Within HSE, NiGe in C2/m, No. 12 (+1.5% isotropic strain within the (001) plane) is found to have a calculated band gap of 0.00 eV.
FeW$_{2}$B$_{2}$ in P4/mbm, No. 127 (ε_[001] = +1.5%, uniaxial) was studied in TPSS, where its calculated band gap equals 0.00 eV.
Within LDA, Zr3Ni4Ge2Si2 in Immm (+1% biaxial strain in the (010) plane) is found to have a calculated band gap of 0.00 eV.
Within PBE0, CsOsF6 in R-3m is found to have a calculated band gap of 4.58 eV.
TaInO$_{4}$ in Pnc2, No. 30 was studied in r²SCAN, where its calculated band gap equals 3.99 eV.
Within optB88-vdW, In$_{2}$Bi$_{2}$Te$_{3}$S$_{3}$ in Pm, No. 6 is found to have a calculated band gap of 0.50 eV.
Ni$_{4}$Pd$_{4}$Fe in C2/m, No. 12 (-1% isotropic strain within the (100) plane) was studied in r²SCAN, where its calculated band gap equals 0.00 eV.
Within LDA (VWN), Hf$_{4}$BP$_{3}$ in Pm$\bar{3}$m, No. 221 (external pressure of 1.5 GPa) is found to have a calculated band gap of 0.00 eV.
Within GGA-PBEsol, Au6InO8 in Fm-3m is found to have a calculated band gap of 0.00 eV.
Al7PSb6 in I-4m2 was studied in GGA-PBEsol, where its calculated band gap equals 0.79 eV.
Within HSE, GaPt$_{2}$PdSc$_{4}$ in R$\bar{3}$m, No. 166 (ε_[0001] = -0.75%, uniaxial) is found to have a calculated band gap of 0.00 eV.
Ti$_{2}$P$_{2}$O$_{9}$ in P2$_{1}$/c, No. 14 (+1.6% [010] uniaxial strain, lateral dimensions fixed) was studied in LDA, where its calculated band gap equals 2.96 eV.
Within r²SCAN, Zn$_{3}$Ni$_{2}$Ba in Cmcm, No. 63 (shear strain of +3.38% between the [001] and [010] directions) is found to have a calculated band gap of 0.00 eV.
Within GGA-PBEsol, MnMoWV in P4$_{2}$/mmc, No. 131 (ε_[001] = -0.5%, uniaxial) is found to have a calculated band gap of 0.00 eV.
PtTiZr$_{2}$Se$_{8}$ in P2/m, No. 10 (external pressure of 3 GPa) was studied in HSE06+D3(BJ), where its calculated band gap equals 0.00 eV.
C$_{10}$H$_{16}$O$_{5}$ in P1, No. 1 (external pressure of 2 GPa) was studied in DD-r²SCANH, where its calculated band gap equals 9.46 eV.
NaP$_{3}$O$_{8}$ in C2/m, No. 12 (ε_[001] = -2%, uniaxial) was studied in GW (G₀W₀@HSE06), where its calculated band gap equals 8.70 eV.
Within AM05, Cr2N in P42/mnm is found to have a calculated band gap of 0.00 eV. When Cr2N (P-31m) is measured, the band gap is 0 eV (metallic, no gap).
HgCd$_{3}$Se$_{4}$ in Pm$\bar{3}$m, No. 221 was studied in LDA, where its calculated band gap equals 0.00 eV.
Within HSE, InScY$_{2}$N in P4/mmm, No. 123 is found to have a calculated band gap of 0.00 eV.
HfCu$_{2}$Sr$_{2}$Se$_{5}$ in C2/m, No. 12 was studied in HSE, where its calculated band gap equals 0.82 eV.
AlIn$_{3}$P$_{3}$As in P3m1, No. 156 (-2.25% isotropic strain within the (0001) plane) was studied in DD-r²SCANH, where its calculated band gap equals 1.44 eV.
body-centered cubic V (-1% isotropic strain within the (111) plane) was studied in LDA, where its calculated band gap equals 0.00 eV. Experiment gives unstrained V (Im-3m) a band gap of 0 eV (a metal, no gap).
AuI in Cmcm was studied in r²SCAN+D3(BJ) (remark: doubtful: it relaxed to a cell whose proportions differ from the given one's by over 8%), where its calculated band gap equals 1.76 eV.
Within HISS, CaPdPO6 in P312 (-1.2% biaxial strain in the (0001) plane) is found to have a calculated band gap of 0.00 eV.
ZrNiO$_{3}$ in R$\bar{3}$, No. 148 was studied in HSE (remark: doubtful: two programs disagree under PBEsol), where its calculated band gap equals 5.06 eV.
Ni$_{7}$FeB$_{4}$ in Cmm2, No. 35 was studied in HSE, where its calculated band gap equals 0.00 eV.
Within HSE, SrGaTaO5 in C2/c (-0.75% uniaxial strain along [010]) is found to have a calculated band gap of 5.24 eV.
In$_{8}$NAs$_{7}$ in R3, No. 146 was studied in SCAN, where its calculated band gap equals 0.00 eV.
Mg$_{3}$BN$_{3}$ in P4/mmm, No. 123 was studied in HSE, where its calculated band gap equals 1.32 eV.
Within HSE, CO$_{2}$ in C222$_{1}$, No. 20 is found to have a calculated band gap of 9.20 eV.
ZnCd$_{2}$Sb$_{2}$ in P3m1, No. 156 was studied in SCAN+rVV10, where its calculated band gap equals 0.00 eV.